amorphous In-Ga oxide (In:Ga = 1:5), O atom (bonded to 1 In and 2 Ga; 3.77 Å from the defect) at interstitial H (charge -1; as a hydroxyl; nearest metals Ga at 2.6 Å, Ga at 2.7 Å, Ga at 2.8 Å, Ga at 2.9 Å and Ga at 3.0 Å) by DFT (r2SCAN) (remark: not checked against measurements; a learned potential made the glass; metals trap two of the electrons, and in HSE06 such forms are almost never as stable as charge +1; includes a lasting rearrangement of the glass; without the cell's charged background, about 0.2 eV higher per unit of positive charge; with the core hole its sign may differ) => initial-state O 1s core-level shift (CLS) from the mean O binding energy in the defect-free film -0.43 eV, O 1s binding energy shift without final-state effects, relative to the same atom in the absence of the defect -0.15 eV
a shorted capacitor of polar (Pca21) Hf0.5Zr0.5O2 (001) between Mo(110) electrodes, 8 cation planes thick, ordered alloy, at +1% biaxial strain, bcc Mo strained to fit the film, abrupt single-domain model, polarization counted from cubic fluorite by PBEsol on r2SCAN+rVV10 geometries (remark: not checked against measurements) => out-of-plane electric field Ez inside the film (negative if antiparallel to P) -1.0 MV/cm
magnesium oxide (MgO), substitutional Cu on the Mg site (CuMg), charge +1, spin 1, about Oh symmetry, nucleus: Cu with 6 O at 2.03 Å, part of the defect and with the most spin by DD-PBE0 on HSE06 geometries (remark: not checked against measurements) => ⁶³Cu quadrupole coupling constant CQ 0.00 MHz
AlN (0001) face with adsorbed fluorine (F/top-layer Al atomic ratio = 0.75), surface Al atom (bonded to 3 N, and to C of the adsorbate; 1.8 Å below the adsorbate-free surface's top heavy atom) beside reacted GaMe3 (split into C2H6Ga (on Al and F) and CH3 (on Al)), adsorbate coverage of 1.00 per nm² by PBEsol ΔSCF on r2SCAN+rVV10 geometries (remark: its lab check passed, but had no case like this; the slab has an unscreened polarization field; the slab's own field lowers the top's lines by roughly 0.55 eV against the substrate's; its calibration, in a metal, may not carry over; other products may be lower) => Al 2p3/2 binding energy (referenced to the vacuum level of the adsorbate-free surface, calibrated to one measured line) 80.31 eV
amorphous oxide with a metal composition of In:Ga:Zn = 3:2:1, O atom (bonded to 3 In at 2.10 to 2.22 Å), quenched, defect-free, sample ID 8 by HSE06 on r2SCAN geometries (remark: such values missed their lab check; a learned potential made the glass) => ¹⁷O quadrupole coupling constant (C_Q) -4.87 MHz
nitrogen vacancy with an added hydrogen atom near the interface of Si3N4 deposited on the polar faces of GaN, 1.5 Å deep in a-Si3N4 on Ga-face GaN (0001), interface 1 by hybrid DFT (HSE06) (remark: one site in one model; shallow levels aren't counted; the passivant doesn't stay bonded at the defect; the defect moves or rebonds away from this site) => stable charge state at the VBM of GaN 2 e, thermodynamically stable charge state at EF = E_CBM in GaN 0.00 e
clean W(110), C atom (in CF; bonded to F, and to 4 W of the surface) of reacted CF3 (split into CF (on W) and 2 × F (on W)), adsorbate coverage of 0.88 per nm² by RPBE ΔSCF on r2SCAN+rVV10 geometries (remark: its lab check passed, but had no case like this; other products may be lower) => BE(C 1s) relative to the Fermi edge with single-line experimental calibration 284.59 eV
(101) surface of α-cristobalite SiO2 with 4.9 Q³ silanols/nm², band of the Mo-Cl stretch of Cl bonded to Mo (one mode per cell) at the reacting site before the step O-MoCl3(OH)* + H2O → O-MoCl2(OH)2* + HCl (earlier: MoCl5 binds at O-H and loses Cl as HCl, then H2O replaces the grafted group's Cl with OH, releasing HCl), in-plane cell area of 1.6 nm² by DFT (PBEsol) => average bond length for the stretching mode 2.255 Å
HCO adsorbed on Rh(211) precovered with 2.8 CH2CHCH2 per nm², 1.07 nm² cell by RPBE//rev-vdW-DF2 (remark: the same calculation in rev-vdW-DF2 missed its lab check on clean surfaces; an adsorbed state may be short-lived) => ΔEf (vs. CH4(g), H2O(g), H2(g)) 2.11 eV, ΔΔE_ads vs. clean surface (positive = weaker binding) 0.21 eV
amorphous oxide with a metal composition of In:Ga:Zn = 1:4:1, O atom (bonded to 2 Ga; to 1 In and 2 Ga without the defect; 3.74 Å from the defect) at interstitial H (charge -1; as a hydroxyl; nearest metals Ga at 2.4 Å, Ga at 2.5 Å, In at 2.5 Å, Ga at 3.3 Å and Ga at 3.5 Å) by LAK on r2SCAN geometries (remark: such values missed their lab check; a learned potential made the glass; the structure isn't a minimum in HSE06; metals trap two of the electrons, and in HSE06 such forms are almost never as stable as charge +1; includes a lasting rearrangement of the glass; the sign means little, as η is near 1) => ¹⁷O quadrupole coupling constant (C_Q) 4.58 MHz
V (Im-3m), interstitial Cl, under 1 bar each of HCl and H2, if no compound forms by r2SCAN+rVV10 on rescaled r2SCAN geometries (remark: not checked against measurements; run without spin, though r2SCAN would give the crystal moments) => log10 of the equilibrium concentration of dissolved Cl in atoms per host atom at 100 °C -26.2, log10 of the equilibrium concentration of dissolved Cl in atoms per host atom at 400 °C -16.8, log10 of the equilibrium concentration of dissolved Cl in atoms per host atom at 800 °C -12.3
diffusion of Cl on interstitial sites along the (11-22) twin boundary in TaN of WC type by DFT (r2SCAN) (remark: not checked against measurements) => activation energy for migration along [1-100] 3.05 eV, activation energy for migration along [11-2-3] 0.45 eV
antipolar Pbca HfO2 (100) slab in vacuum (6 cation layers), top and bottom surfaces each with 2 NH3 added per 26 Å², Miller indices of the 10.0 × 5.2 × 5.0 Å cell by PBEsol on r2SCAN+rVV10 geometries (remark: not checked against measurements; the bare film is only metastable) => mean NH3 uptake energy per molecule, relative to the adsorbate-free film (negative if downhill) -1.292 eV
aqueous-phase Zn–O bond scission by HF in the Zn(OH)(H2O)2–OZn(OH)(H2O)2 cluster model of In-, Ga-, Zn- or Sn-based oxides (IGZO, ITO, etc.), explicit solvation by 3 extra H2O, etchant conc. 1 M, alternate mechanism to the lowest found, via initial addition of the new ligand to the metal by ωB97M-V/SMD//B3LYP-D4 (remark: this method missed its lab check; the metal has fewer neighbors than in many solids, so may react far more easily than its film; the metal may hold too few waters; ωB97M-V's barriers on metals are below measured ones; forms with a further bridge, which can be much lower, were left out) => ΔG‡ at 25 °C (maximum rise in G from the reactants or any prior minimum) 33.5 kJ mol⁻¹
H_ad on the Si-terminated NiSi2(111) slab already carrying 5.2 Cl adatoms per nm², in-plane cell area 1.15 nm² by RPBE//rev-vdW-DF2 (remark: the same calculation in rev-vdW-DF2 missed its lab check on clean surfaces) => H2(g)-referenced formation energy -0.15 eV, ΔΔE_ads vs. clean surface (positive = weaker binding) 0.07 eV
CHCHCH* → C2H2* + CH* on the Si/Ti-terminated C54-TiSi2(131) surface, indexed with a < b < c by harmonic transition-state theory on r2SCAN+rVV10//rev-vdW-DF2 (remark: the same calculation in rev-vdW-DF2 missed its lab check on barriers; a much lower path may exist) => log10(kf/s⁻¹) at 200 °C 0.0, log10(kf/s⁻¹) at 300 °C 2.3, log10(kf/s⁻¹) at 400 °C 4.0, log10 kb (s⁻¹ per site, unit coverages) at 300 °C 0.4
amorphous oxide with a metal composition of In:Ga:Zn = 3:1:1, In atom (neighbours O at 2.07, 2.08, 2.09 and 2.33 Å; nearest metal Ga at 2.94 Å; 2.96 Å from the defect) at an O vacancy holding one H (charge 0; as H on metal; the missing O was bonded to 1 In and 3 Zn; nearest metals Zn at 2.0 Å, Zn at 2.0 Å, In at 2.2 Å, Zn at 2.8 Å and In at 3.0 Å) by LAK on r2SCAN geometries (remark: a learned potential made the glass; it may ionize in a larger cell; this form is never the stable one in HSE06) => s-like net spin within the atom's PAW radius 0.072 electrons, p component of the local spin magnetization in the PAW sphere 0.040 electrons, atomic d spin population ρd within the PAW radius 0.004 electrons
gaseous VBr3, name: vanadium tribromide by binary-encounter-Bethe (BEB) theory on G0W0 levels//ωB97X-D3(BJ) (remark: not checked against measurements) => kiz (Maxwellian, Te = 2 eV) 4.6e-16 m³/s, kiz (Maxwellian, Te = 3 eV) 4e-15 m³/s, kiz (Maxwellian, Te = 5 eV) 2.6e-14 m³/s, kiz (Maxwellian, Te = 10 eV) 1.3e-13 m³/s
rutile TiO2 with 4 Sb for Ti and 1 Ti vacancy in 12 formula units, lowest arrangement found, stress-free, space group Pmm2, the ideal rutile cell's axes a ≤ b by r2SCAN+rVV10 (remark: not checked against measurements; the rutile cell can't hold a distortion that may lower it; undoped rutile TiO2 comes out much too soft; includes local shifts around the defects) => average a-axis polar displacement of titanium atoms 0.000 Å, average Ti polar off-centering along b 0.000 Å, avg. Ti polar shift ∥ c 0.040 Å
Ge-Si bond breaking by H2O, with assistance from NH3, in the water-solvated Ge(SiH3)2(OH)-SiH3 cluster model of SiGe, 3 extra explicit H2O, [etchant] = 1 M, associative pathway by r2SCAN-D4/SMD//B3LYP-D4 (remark: this method missed its lab check; the change with temperature is unreliable; ωB97M-V's barriers for Ge and SiGe are far above those from measured etch rates) => lg(k/s⁻¹) per bond from Eyring theory at 80 °C and c(etchant) = 1 mol/L -5.6
reaction of adsorbed MoO(OH)Br2 with adsorbed hydrogen to form adsorbed MoOBr2 and adsorbed H2O on Mo/Si-terminated tetragonal MoSi2(110) by RPBE//rev-vdW-DF2 (remark: the saddle is only one stage's, and another may be higher; DFT didn't follow the whole path) => ΔE‡ from the separately adsorbed reactants 1.64 eV
a-In-Ga-O (cation ratio In:Ga = 1:2), In atom (bonded to 5 O; 3.13 Å from the defect) at an O vacancy (charge +2; the missing O was bonded to 3 Ga; nearest metals Ga at 1.8 Å, Ga at 2.1 Å, Ga at 2.8 Å, In at 3.1 Å and Ga at 3.5 Å) by LAK on r2SCAN geometries (remark: such values missed their lab check, which had only other elements; a learned potential made the glass) => indium-115 quadrupolar coupling C_Q 336 MHz
RuF adsorbed on Ru/Si-terminated CsCl-type RuSi(110) precovered with 14.4 Ru per nm², in-plane cell area 0.97 nm² by optB88-vdW//rev-vdW-DF2 (remark: the same calculation in rev-vdW-DF2 missed its lab check on clean surfaces; the surface itself rearranges; the program warned about an electronic state) => ΔEf (vs. Ru(s), HF(g), H2(g)) -1.20 eV, ΔΔE_ads vs. clean surface (positive = weaker binding) -1.94 eV
galena (PbS) (#225), substitutional Cu on the Pb site (CuPb) by r2SCAN+rVV10 with HSE06 band edges + a hydrogenic model with r2SCAN's band mass (remark: spin-orbit coupling matters here, and is left out; less sure for a partly filled d or f shell; this method missed its lab check) => (-/0) level relative to the valence band maximum 0.00 eV, (-/0) level's depth below the conduction band minimum 0.80 eV